Compound; Space group; Case; Theory; Remark; min. optical phonon freq. at Γ (imag. as negative) [cm⁻¹]
SiSn; Pmma; -1.6% biaxial strain in the (001) plane; DFT (LDA); doubtful; 50.49
tungsten(IV) oxide (WO2); No. 136; lattice fixed to that of PbO2; MACE-MPA-0 (machine-learned potential); -; 52.21
ST12 germanium; -; [110] axis strained uniaxially by +2.4%; Tersoff (force field); -; 53.82
YRh3C; No. 221; [111] axis strained uniaxially by -1.5%; DFT-PBEsol; -; 91.35
CaF2-type cobalt disilicide; -; biaxially strained by +1.6% in the (001) plane, cell otherwise fixed; GFN1-xTB (tight binding); -; 268.7
W2IrPt; No. 25; -; DFT-PBE; -; 99.84
L10 NiFe; P4/mmm; at 1.5 GPa; MACE-MPA-0 (machine-learned potential); -; 170.5
Mg4Si3GeN8; No. 1; -; SevenNet-0+D3(BJ) (machine-learned potential); -; 179.7
CuAu-type GaInP2; -; (001) plane strained biaxially by +0.8%; DFT-PBEsol; -; 79.89
MoSeTe; -; two-dimensional (2D) nanosheet, ε_biax = +4.8% in plane; Stillinger-Weber (force field); -; 136.3
ZrTiS4; P-3m1; +1.8% shear strain between [0001] and [1-100]; optB88-vdW; -; -63.31
HfZrO4; P-4m2; -2% biaxial strain in the (001) plane; DFT-PBEsol; -; 125.3
ZnHfO3; No. 161; -; MACE-MPA-0 (machine-learned potential); doubtful; 42.53
BiIn3Se2Te4; No. 44; -; PET-OMAD-S (machine-learned potential); -; 25.22
AgGaOS; R3m; -; MACE-MPA-0 (machine-learned potential); -; -72.57
ZrSiC2; P3m1; -; DFT-PBE; -; 30.18
Na2MgSn; No. 194; -; BLYP; -; 56.88
SiGe; No. 51; +1.8% [010]/[100] shear strain; Tersoff (force field); -; 179.9
InGa2Sb3; No. 119; -; PET-OMat-S (machine-learned potential); -; 41.39
potarite (PdHg); P4/mmm; +1.5% biaxial strain in the (001) plane; PET-OMat-S (machine-learned potential); -; 115.3
Ga5AlP4As2; No. 8; -; GFN1-xTB (tight binding); -; 58.78
rock-salt LaSb; Fm-3m; +0.5% biaxial strain in the (001) plane; DFT-PBEsol; -; 127.1
WMo2Si6; No. 21; [100] axis strained uniaxially by +2%; DFT-PBEsol; -; 169.3
TiHfS4; No. 156; -; PET-OMAD-S+D3(BJ) (machine-learned potential); -; 32.59
Pb2SSe; No. 129; -; rVV10; -; 16.55
CdBeSeTe; No. 156; -; DFT-r2SCAN; -; 50.09
CdMgSTe; No. 160; -; DFT-PBE; -; 52.54
BaBiO2Cl; No. 63; lattice fixed to that of PbBiO2Cl; PET-MAD-S 1.6 (machine-learned potential); -; 72.21
Cd3HgTe2Se2; Pm; -; PET-OMAD-S (machine-learned potential); -; 13.76
ScCu2GaO4; No. 164; (0001) plane strained biaxially by +1.5%; DFT-PBE; -; 51.47
Nb2VRe; No. 10; [010] axis strained uniaxially by -1%; DFT-PBEsol; -; 159.1
Y2GaN3; No. 139; -; PET-OMat-S (machine-learned potential); -; -245.1